We ran r2SCAN+rVV10 on BaMnSiSe4 (space group P21/m) and found that its occupied Se 4p band center relative to the valence band maximum is -2.67 eV. We ran r2SCAN+rVV10 on POCl3 (space group Pnma) and found that its elastic tensor component C11 is 17.5 GPa, its elastic tensor component C12 is 4.8 GPa, its elastic tensor component C13 is 7.8 GPa, its elastic tensor component C22 is 19.4 GPa, its elastic tensor component C23 is 9.0 GPa and its elastic tensor component C33 is 16.1 GPa. We ran r²SCAN on Pr3RuO7 (space group Amm2) and found that its average Pr Bader charge is 2.22 e, its average Ru Bader charge is 2.11 e and its average O Bader charge is -1.25 e. When Sr5Al6 (space group P-6m2) is calculated with r²SCAN, the shear modulus μ is 22.1 GPa, the Young's modulus of elasticity is 55.1 GPa, the transverse contraction ratio is 0.25, the crystallographic density Dx is 3.13 g/cc, the incompressibility K is 36.5 GPa and the universal anisotropy is 0.18. When Ag2TeO4 (space group Pbam) is calculated with r²SCAN, the absorption cross section per unit volume of a small sphere in water from 400 to 700 nm is 5.3 μm²/μm³ and the absorption cross section per unit volume of a small sphere in water from 700 to 1350 nm is 2.7 μm²/μm³. We ran r²SCAN on La2MgGa3 (space group Fmmm) and found that its average La Bader charge is 1.33 e, its average Mg Bader charge is 1.21 e and its average Ga Bader charge is -1.29 e. When CsY2InSe4 (space group P-6m2) is calculated with r2SCAN+rVV10, the ΔE_hull is 36 meV per atom, the E_coh per atom is 4.64 eV atom⁻¹ and the crystallographic density Dx is 5.14 g/cc. When Ag2InGa2 (space group P63/mmc) is calculated with r²SCAN, the Fermi-level density of states is 0.32 per eV per atom.